Within r²SCAN, the Lu(Hf)–Nb(Hf) center in monoclinic hafnia in P2₁/c (charge state 0) (remark: such values missed their lab check) is found to have an O 1s initial-state CLS (binding-energy scale, perfect-crystal reference) of one atom at a distance of 0.6 Å from the defect centre of 0.45 eV, an initial-state O 1s BE shift vs. pristine bulk (one atom at 2.4 Å from the defect center, lower-valued of 2 distinct environments there) of -0.28 eV, an initial-state O 1s core-level shift (CLS, binding-energy scale) from pristine bulk for one atom in the shell 2.4 Å from the defect center, higher in value of the shell's 2 site classes of 0.33 eV, an O 1s initial-state CLS (binding-energy scale, perfect-crystal reference) of one atom at a distance of 2.5 Å from the defect centre of -0.29 eV, an O 1s initial-state CLS (binding-energy scale, perfect-crystal reference) of one atom at a distance of 2.8 Å from the defect centre of 0.70 eV and an initial-state O 1s BE shift vs. pristine bulk (one atom at 2.9 Å from the defect center, lower-valued of 2 distinct environments there) of -0.10 eV. Be on Sn's site in rutile SnO2 in P42/mnm (charge -2, Be relaxed off the site) was studied in PBEsol (partly with r²SCAN force constants) + T-matrix (remark: not checked against measurements; the defect's scattering is probably a little low; a charged defect's resonance can depend on the cell's size), where its f_res,min from the phonon scattering phase shifts, sharp or broad resonance equals 4.3 THz. An ordered monolayer of the carboxylic acid C7H6O2 (R-COOH → RCOO* + ½ H2, R = phenyl) on bare Nb(110) was studied in optB88-vdW on rev-vdW-DF2 geometries (remark: not checked against measurements; a small difference, which magnifies errors; at one density or more, a carboxylate has bent over, and binds through its carbon too), where its differential reaction energy per molecule from 3.72 to 4.34 molecules/nm² (negative = favorable) equals -3.6 eV and its differential reaction energy per molecule from 4.34 to 5.21 molecules/nm² (negative = favorable) equals -1.1 eV. Al₆Re in Cmcm (Re-rich by 0.2 at.%) was studied in PBEsol + transition-state theory with r²SCAN vibrations (remark: the same calculation in r2SCAN missed its lab check on diffusion in compounds; a lower path may exist), where its E_a(D_f.u., ∥ c, 300 °C) for net transport of whole formula units, non-tracer equals 2.80 eV, its common logarithm of the c-axis net-transport diffusivity (not the tracer value) of whole formula units in cm²/s at 100 °C equals -38.6, its common logarithm of the c-axis net-transport diffusivity (not the tracer value) of whole formula units in cm²/s at 300 °C equals -25.4 and its common logarithm of the c-axis net-transport diffusivity (not the tracer value) of whole formula units in cm²/s at 400 °C equals -21.8. Within PBEsol, the Mo_Ni substitution at the CSL Σ5 (310)[001] symmetric tilt boundary in CaF2-structured NiSi₂ (solute concentration at the boundary of 1 atom/0.92 nm²) (remark: not checked against measurements; may depend strongly on the coverage; the fracture surfaces are metastable; the cut leaves faces that lie above the crystal's plain ones) is found to have a Δ(2γ_int) per solute atom in the Rice-Wang model, solute at its most stable site on either fracture surface (negative = embrittling) of -0.23 eV. (Zn, Hf)-codoped Al₀.₇₅Sc₀.₂₅N in the rocksalt structure (4.17% and 4.17% of cation sites, respectively) (stress-free, Al₃₂Sc₁₂Hf₂Zn₂N₄₈ SQS supercell, one configuration) was studied in PBEsol (remark: not checked against measurements), where its unit-cell edge length a equals 4.208 Å. A Ga atom (neighbours O at 1.80, 1.80, 1.82 and 1.90 Å; nearest metal Ga at 2.82 Å; 3.75 Å from the defect) at an O vacancy (charge +2; the missing O was bonded to 4 Ga; nearest metals Ga at 2.2 Å, Ga at 2.3 Å, Ga at 3.1 Å, Ga at 3.1 Å and Ga at 3.1 Å) in amorphous indium-gallium oxide (1:5 In:Ga) was studied in r²SCAN (remark: such values missed their lab check; a learned potential made the glass; includes a lasting rearrangement of the glass), where its gallium-71 quadrupolar coupling C_Q equals 26.1 MHz and its EFG asymmetry parameter η equals 0.69. Within RPBE//rev-vdW-DF2, CoAl(110) (Al/Co-terminated, 3.3 CH₂CHCH₂ per nm² precoverage) with adsorbed AlH₃(N(CH₃)₃) (supercell area of 0.91 nm²) (remark: the same calculation in rev-vdW-DF2 missed its lab check on clean surfaces; it may split as it lands) is found to have an adsorption energy penalty vs. the clean surface (positive = weaker binding) of 1.16 eV. Within HSE06, polar orthorhombic (Pca21) ZrO2 with Mg on 3.12% of the cation sites, compensating vacancies on 1.56% of the O sites and uncompensated vacancies on 1.56% of the O sites (stress-free, one quasi-random Zr31MgO62 cell) (remark: not checked against measurements) is found to have an average clamped static dielectric constant of 25.0, an average high-frequency dielectric constant ε_∞ of 4.77, a low-frequency dielectric constant along [100], the long axis, at constant strain of 20.7, a static dielectric tensor component ε_22 at constant strain of 26.2 and a κ along the polar axis c (static, fixed strain) of 28.1. Within rev-vdW-DF2, SiCl₄* dissociation to SiCl₃* + Cl* on the Si-terminated (011) surface of MnP-type RhSi, axes ordered b < a < c, with a precoverage of 12.6 Si per nm² (supercell area of 1.58 nm²) (remark: this method missed its lab check on clean surfaces' barriers; the search may have missed a lower arrangement of the layer; the saddle is mainly another motion than the bond's breaking) is found to have an activation barrier relative to the adsorbed reactant of 0.47 eV and a saddle-point energy with respect to the gaseous reactant of 0.03 eV. Within r²SCAN+rVV10//rev-vdW-DF2, the decomposition of surface-bound BH₃ to surface-bound BH₂ and H on Mo(321) with 10.8 coadsorbed F atoms per nm² (supercell area of 1.11 nm²) (remark: the same calculation in rev-vdW-DF2 missed its lab check on clean surfaces' barriers; any barrier to entering the layer is left out) is found to have a saddle-point energy with respect to the gaseous reactant of -1.61 eV. Within B3LYP-D4/C-PCM, the intermediate in the aqueous cleavage of the Si-C bond of Si(OH)3-CH3 (a cluster model of a low-k organosilicate) by F⁻ (4 further explicit waters, etchant at 1 mol/L, associative path; at this point: adduct) is found to have a distance between the central Si and the leaving C of 1.875 Å, a new Si–F bond length of 1.860 Å and a new bond–leaving group bond angle of 89 °.